Calculated properties

| Compound | Space group | Case | Theory | Remark | Result |
|---|---|---|---|---|---|
| cyclo[C(CHCH3)CHCHCHCH] on Ni-terminated δ-Ni2Si(100) (axes b < a < c) | - | - | rev-vdW-DF2 | - | zero-point energy change on adsorption (ΔZPE) -0.02 eV; net charge of the adsorbed species by Bader analysis -0.37 e; change in work function due to adsorption of one adsorbate per 1.05 nm² -0.80 eV; top harmonic vibrational frequency of the adsorbed species 3107 1/cm |
| a regular O atom near the interface of amorphous Al2O3 on amorphous InGaZn4O7 | - | 0.2 Å into the amorphous Al2O3 from interface 1, total charge +1, reaction: O-H → H on another O, sought towards the channel's middle | HISS + transition-state theory with a kT/h prefactor | one path at one site in one model; the reactants have a lower arrangement; not checked against measurements | log10(kf/s⁻¹) with zero-point energy correction at 125 °C 0.9; log10(kf/s⁻¹) with zero-point energy correction at 400 °C 6.0 |
| 3C-CSi | F-43m, No. 216 | B-on-C substitution, 3C polytype, charge +1, spin 1, about C3v symmetry, nucleus: Si with 3 C at 1.86 to 1.88 Å and 1 B at 2.02 Å, 2.02 Å from the atom with the most spin, mean of 3 alike | DD-PBE0 on HSE06 geometries | the ground state is unsure; the isotropic part lacks core polarization | A_iso(²⁹Si) 2.53 MHz; b(²⁹Si) (A∥ = a + 2b) -9.19 MHz |
| bare Ru(0001) | - | ordered monolayer of the alkyne C14H26 (R-C≡CH → RCC* + ½ H2, R = dodecyl) | r2SCAN+rVV10 on rev-vdW-DF2 geometries | this kind of calculation missed its lab check | optimal packing density among 3.97, 4.54 and 5.29 (lowest energy per molecule) 3.97 molecules/nm² |